Crystal  Space group  System  Theory  Remark  Result
zinc-blende GeSi  F-43m, cubic  In incorporated on the Si sublattice  DD-RSH-CAM  a further charge may be stable; this method missed its lab check  most positive stable charge state 0.00 e; lowest value of q among the stable charge states -1 e
corundum (Al2O3)  -  Re incorporated on the Al sublattice  r2SCAN with HSE06 band edges  the carriers may be the host's own; a charge may not be stable  most positive stable charge state 4 e
CH3_S defect in free-standing single-layer 2H-WS2  -  -  HSE06 hybrid DFT  -  maximum stable charge state 1 e; smallest stable q (signed) -1 e
alpha-Si3N4  -  B incorporated on the Si sublattice, 6c site, 4-fold coordinated by nitrogen, average site–N distance 1.73 Å  HSE06 hybrid DFT  a further charge may be stable; not checked against measurements  most positive stable charge state 0.00 e; lowest value of q among the stable charge states -1 e
cubic Y2O3  Ia-3, cubic  Mo incorporated on the Y sublattice, at the 8a Wyckoff position with 6 O nearest neighbours, average distance 2.28 Å  HSE06 hybrid DFT  -  most positive stable charge state 3 e
zinc-blende AlAs  F-43m  Na on Al's site  r2SCAN with HSE06 band edges  a further charge may be stable  most positive stable charge state 1 e; lowest value of q among the stable charge states -2 e
trigonal Te  P3121  interstitial Cu  r2SCAN+rVV10 with HSE06 band edges  a lower state may be missing; this method missed its lab check  most positive stable charge state 1 e; lowest value of q among the stable charge states 0.00 e
As2Se3  C2/m, monoclinic  Mg incorporated on the As sublattice, 4i Wyckoff site, 6 Se neighbours, mean distance 2.68 Å  HSE06 hybrid DFT  a charge may not be stable; a further charge may be stable; this method missed its lab check  most positive stable charge state 1 e; lowest value of q among the stable charge states -1 e
2H-WSe2  -  Ru interstitial  DD-RSH-CAM  a lower state may be missing; a charge may not be stable; this method missed its lab check  most positive stable charge state 2 e; lowest value of q among the stable charge states -2 e
monoclinic ZrO2  P21/c  interstitial Ti  DD-RSH-CAM  a lower state may be missing; this method missed its lab check  most positive stable charge state 4 e; lowest value of q among the stable charge states -2 e
B-Ta2O5  C2/c  P on O's site, on the 8f site with 2 Ta neighbours at a mean 1.92 Å  r2SCAN with HSE06 band edges  a lower state may be missing; this method missed its lab check  most positive stable charge state 7 e; lowest value of q among the stable charge states -1 e
cassiterite (SnO2)  -  Br incorporated on the O sublattice  r2SCAN with HSE06 band edges  a further charge may be stable; this method missed its lab check  most positive stable charge state 1 e; lowest value of q among the stable charge states 0.00 e